Formula & Functional & Remark & Log10 of an upper bound on the high-pressure rate constant in s⁻¹ (200 °C) & Log10 of an upper bound on the high-pressure rate constant in s⁻¹ (300 °C) & Log10 of an upper bound on the high-pressure rate constant in s⁻¹ (400 °C) \\
\hline
the gas-phase reaction AlMeCl2 → AlCl2 + Me & a collision-limit estimate on CCSD(T)//PBE0-D3(BJ) & not checked against measurements & -20.5 & -13.8 & -9.0 \\
gas-phase reaction [AlCl2(OMe)]2 → 2 AlCl2(OMe) & a collision-limit estimate on CCSD(T)//PBE0-D3(BJ) & not checked against measurements & -11.5 & -5.8 & -1.9 \\
gas-phase reaction HfCp2(OiPr)2 → HfCp2(OiPr) + OiPr & a collision-limit estimate on ωB97M(2)//PBE0-D3(BJ) & not checked against measurements & -27.3 & -19.0 & -13.1 \\
the gas-phase reaction Rh(MeCp)(CO)2 → Rh(MeCp)(CO) + CO & a collision-limit estimate on ωB97M-V//PBE0-D3(BJ) & not checked against measurements; a ground state's spin is unsure & -4.8 & -0.9 & 1.9 \\
the gas-phase reaction [CaH2]2 → 2 CaH2 & a collision-limit estimate on ωB97M-V//PBE0-D3(BJ) & not checked against measurements & -5.8 & -1.7 & 1.1 \\
gas-phase reaction Si(CH2tBu)Cl3 → SiCl3 + CH2tBu & a collision-limit estimate on PBE0-D3(BJ) & not checked against measurements & -19.5 & -12.5 & -7.6 \\
gas-phase reaction Hf(NMe2)(OiPr)3 → Hf(NMe2)(OiPr)2 + OiPr & a collision-limit estimate on CCSD(T)//PBE0-D3(BJ) & not checked against measurements & -36.4 & -26.5 & -19.6 \\
gas-phase reaction RuI4 → RuI3 + I & a collision-limit estimate on ωB97M-V//PBE0-D3(BJ) & not checked against measurements; unsure, as CCSD(T) disagrees & 3.0 & 5.7 & 7.6 \\